Simulation summary

## H-elimination step cyclo[CH₂CH₂CHCHCH₂CHCHCH]* → cyclo[CCH₂CH₂CHCHCH₂CHCH]* + H* on an Rh(211) slab
harmonic transition-state theory on r²SCAN+rVV10//rev-vdW-DF2 results
remark: the same calculation in rev-vdW-DF2 missed its lab check on barriers; the slab's lower magnetic state isn't used
log10 k_fwd (s⁻¹) at 200 °C: 10.6
log10 k_fwd (s⁻¹) at 300 °C: 11.0
log10 k_fwd (s⁻¹) at 400 °C: 11.3
log10 of the reverse rate coefficient in s⁻¹ per surface site at 300 °C, for unit coverages of the reacting species: 6.9

## reaction Mo((CH3)3CN)2(N(CH3)2)2* → Mo((CH3)3CN)(N(CH3)2)2* + (CH3)3CN* on Mo(110) precovered with 9.1 H per nm², simulation cell of 1.75 nm² in the surface plane
harmonic transition-state theory on rev-vdW-DF2 results
remark: this method missed its lab check on clean surfaces' barriers; may be too fast, as any rise to the separated fragments isn't counted
log10 k_fwd (s⁻¹) at 200 °C: 7.3
log10 k_fwd (s⁻¹) at 300 °C: 8.4
log10 k_fwd (s⁻¹) at 400 °C: 9.2
log10 γ (reaction probability per gas-phase collision with the surface, no blocking by the layer, 300 °C): 0.0

## dissociation of adsorbed CH₂C(C)CH₂ into CH₂C(C)CH* and H* on Al-terminated RuAl(100)
harmonic transition-state theory on rev-vdW-DF2 results
remark: this method missed its lab check on barriers
log10 k_fwd (s⁻¹) at 200 °C: -5.0
log10 k_fwd (s⁻¹) at 300 °C: -1.8
log10 k_fwd (s⁻¹) at 400 °C: 0.4
log10 of the reverse rate coefficient in s⁻¹ per surface site at 300 °C, for unit coverages of the reacting species: 9.9

## reaction TaCp2* → Ta(Cp)* + (Cp)* on Si-terminated TaSi2(10-12)
harmonic transition-state theory on optB88-vdW//rev-vdW-DF2 results
remark: the same calculation in rev-vdW-DF2 missed its lab check on barriers; the surface itself rearranges; the barrier may be far too high, as the path may not begin at the reactant's lowest pose
log10 k_fwd (s⁻¹) at 200 °C: 8.5
log10 k_fwd (s⁻¹) at 300 °C: 9.3
log10 k_fwd (s⁻¹) at 400 °C: 9.8
log10 of the reverse rate coefficient in s⁻¹ per surface site at 300 °C, for unit coverages of the reacting species: -0.1

## CCH₂CHC* + O* → CCHCHC* + OH* on Ir(111)
harmonic transition-state theory on optB88-vdW//rev-vdW-DF2 results
remark: the same calculation in rev-vdW-DF2 missed its lab check on barriers
base-10 logarithm of the per-site forward rate constant in s⁻¹ at 200 °C and unit coverages: -1.2
base-10 logarithm of the per-site forward rate constant in s⁻¹ at 300 °C and unit coverages: 1.4
base-10 logarithm of the per-site forward rate constant in s⁻¹ at 400 °C and unit coverages: 3.2
log10 of the reverse rate coefficient in s⁻¹ per surface site at 300 °C, for unit coverages of the reacting species: 2.5

## reaction Ta((CH3)3CN)(N(CH3)2)2(NH)* → Ta((CH3)3CN)(N(CH3)2)2N* + H* on N-terminated ε-TaN(10-11)
harmonic transition-state theory on rev-vdW-DF2 results
remark: this method missed its lab check on barriers
log10 k_fwd (s⁻¹) at 200 °C: 4.6
log10 k_fwd (s⁻¹) at 300 °C: 5.9
log10 k_fwd (s⁻¹) at 400 °C: 6.8
log10 of the reverse rate coefficient in s⁻¹ per surface site at 300 °C, for unit coverages of the reacting species: -3.7

## the reaction CH3CH* → CH3C* + H* on Co(0001)
harmonic transition-state theory on rev-vdW-DF2 results
remark: this method missed its lab check on barriers
log10 k_fwd (s⁻¹) at 200 °C: 12.9
log10 k_fwd (s⁻¹) at 300 °C: 12.9
log10 k_fwd (s⁻¹) at 400 °C: 13.0
log10 of the reverse rate coefficient in s⁻¹ per surface site at 300 °C, for unit coverages of the reacting species: 6.9

## dissociation of adsorbed C₂H₅ into adsorbed CH₃CH and an adsorbed H atom on Ni-terminated δ-Ni₂Si(100) (axes b < a < c)
harmonic transition-state theory on RPBE//rev-vdW-DF2 results
log10 k_fwd (s⁻¹) at 200 °C: 6.6
log10 k_fwd (s⁻¹) at 300 °C: 7.7
log10 k_fwd (s⁻¹) at 400 °C: 8.5
log10 of the reverse rate coefficient in s⁻¹ per surface site at 300 °C, for unit coverages of the reacting species: 10.3

## dissociation of BOC(CF₃)(CHC(CF₃)(O))* into hfac* and B* on Ru(0001), hfac: hexafluoroacetylacetonate
harmonic transition-state theory on RPBE//rev-vdW-DF2 results
remark: the barrier may be too low, as DFT didn't follow the whole path
log10 k_fwd (s⁻¹) at 200 °C: -0.3
log10 k_fwd (s⁻¹) at 300 °C: 1.9
log10 k_fwd (s⁻¹) at 400 °C: 3.5
log10 of the reverse rate coefficient in s⁻¹ per surface site at 300 °C, for unit coverages of the reacting species: 6.6

## SiI_ads + H_ads -> HI_ads + Si_ads on Mo₃Si(110) (Si-terminated)
harmonic transition-state theory on optB88-vdW//rev-vdW-DF2 results
remark: the same calculation in rev-vdW-DF2 missed its lab check on barriers; the path may rise further; only an estimate, as no saddle converged
base-10 logarithm of the per-site forward rate constant in s⁻¹ at 200 °C and unit coverages: 0.3
base-10 logarithm of the per-site forward rate constant in s⁻¹ at 300 °C and unit coverages: 2.7
base-10 logarithm of the per-site forward rate constant in s⁻¹ at 400 °C and unit coverages: 4.4
log10 of the reverse rate coefficient in s⁻¹ per surface site at 300 °C, for unit coverages of the reacting species: 6.8

## the reaction RhF5* → RhF4* + F* on Si-terminated MnP-type RhSi(011) (axes b < a < c)
harmonic transition-state theory on r²SCAN+rVV10//rev-vdW-DF2 results
remark: the same calculation in rev-vdW-DF2 missed its lab check on barriers; the saddle is mainly another motion than the bond's breaking; further bonds break past the saddle
log10 k_fwd (s⁻¹) at 200 °C: 11.0
log10 k_fwd (s⁻¹) at 300 °C: 11.2
log10 k_fwd (s⁻¹) at 400 °C: 11.4
log10 of the reverse rate coefficient in s⁻¹ per surface site at 300 °C, for unit coverages of the reacting species: -9.7

## MoF₆* + H* → MoF₅* + HF* on the Si-terminated (101̄1) surface of hexagonal MoSi₂
harmonic transition-state theory on r²SCAN+rVV10//rev-vdW-DF2 results
remark: the same calculation in rev-vdW-DF2 missed its lab check on barriers; the surface itself rearranges; only an estimate, as no saddle converged
base-10 logarithm of the per-site forward rate constant in s⁻¹ at 200 °C and unit coverages: -8.3
base-10 logarithm of the per-site forward rate constant in s⁻¹ at 300 °C and unit coverages: -4.5
base-10 logarithm of the per-site forward rate constant in s⁻¹ at 400 °C and unit coverages: -1.9
log10 of the reverse rate coefficient in s⁻¹ per surface site at 300 °C, for unit coverages of the reacting species: 1.9

## the reaction SiCl3* → SiCl2* + Cl* on Ru/Si-terminated CsCl-type RuSi(110)
harmonic transition-state theory on rev-vdW-DF2 results
remark: this method missed its lab check on barriers; the saddle is mainly another motion than the bond's breaking
log10 k_fwd (s⁻¹) at 200 °C: 4.7
log10 k_fwd (s⁻¹) at 300 °C: 6.2
log10 k_fwd (s⁻¹) at 400 °C: 7.2
log10 of the reverse rate coefficient in s⁻¹ per surface site at 300 °C, for unit coverages of the reacting species: 8.7

## dissociation of adsorbed Ti(C₂H₅)Cl₃ into adsorbed Ti(C₂H₄)Cl₃ and an adsorbed H atom on Al-terminated γ-TiAl(110)
harmonic transition-state theory on RPBE//rev-vdW-DF2 results
remark: further bonds break past the saddle
log10 k_fwd (s⁻¹) at 200 °C: 5.0
log10 k_fwd (s⁻¹) at 300 °C: 6.4
log10 k_fwd (s⁻¹) at 400 °C: 7.4
log10 of the reverse rate coefficient in s⁻¹ per surface site at 300 °C, for unit coverages of the reacting species: 8.2

## TiHNCl* → TiHN* + Cl* on N/Ti-terminated TiN(100)
harmonic transition-state theory on rev-vdW-DF2 results
remark: this method missed its lab check on barriers
log10 k_fwd (s⁻¹) at 200 °C: -1.6
log10 k_fwd (s⁻¹) at 300 °C: 0.9
log10 k_fwd (s⁻¹) at 400 °C: 2.7
log10 of the reverse rate coefficient in s⁻¹ per surface site at 300 °C, for unit coverages of the reacting species: 11.6

## the reaction cyclo[CH2CH2CH2CH2CH]* → cyclo[CH2CH2CH2CHCH]* + H* on Al/Ir-terminated IrAl(110)
harmonic transition-state theory on r²SCAN+rVV10//rev-vdW-DF2 results
remark: the same calculation in rev-vdW-DF2 missed its lab check on barriers
log10 k_fwd (s⁻¹) at 200 °C: 9.3
log10 k_fwd (s⁻¹) at 300 °C: 9.8
log10 k_fwd (s⁻¹) at 400 °C: 10.2
log10 of the reverse rate coefficient in s⁻¹ per surface site at 300 °C, for unit coverages of the reacting species: 0.7